Calculated properties

| crystal | system | functional | remark | result |
|---|---|---|---|---|
| HfO2(-111) (monoclinic, hydroxylated, 2.3 terminal OH nm⁻² + 2.3 bridging OH nm⁻²) | Ga atom (bonded to 3 C, and to O of the surface) of intact adsorbed GaEt3, adsorption density 0.76 nm⁻² | r2SCAN+rVV10 | - | minimum Ga–C bond length 1.99 Å; longest Ga–C bond length 2.01 Å; length of the Ga-O bond to the substrate 2.08 Å; height along the surface normal, measured from the adsorbate-free slab's topmost heavy atom 1.8 Å |
| hydroxyl-terminated wurtzite ZnO(0001) with bridging OH at a surface density of 5.6 nm⁻² | Ga atom (in C2H6Ga; bonded to 2 C, and to 2 O of the surface) of reacted GaMe3 (split into C2H6Ga (on O) and CH3 (on Zn)), adsorption density 0.92 nm⁻² | r2SCAN+rVV10 | the slab has an unscreened polarization field; other products may be lower | minimum Ga–C bond length 1.96 Å; longest Ga–C bond length 1.98 Å; shortest Ga–O bond length to the surface 1.91 Å; maximum Ga–O bond distance to the substrate 1.96 Å; height along the surface normal, measured from the adsorbate-free slab's topmost heavy atom 1.7 Å |